First-principles data

## Sn₂InMg₅ (Immm), 119Sn Mössbauer spectroscopy
DFT-r2SCAN results
Sn Mössbauer shift δ (w.r.t. CaSnO₃ or SnO₂): 2.25 mm/s
ΔEQ(Sn): -1.57 mm/s
electric field gradient Vzz at Sn: 17.1 ×10²¹ V/m²
EFG asymmetry (Sn): 0.82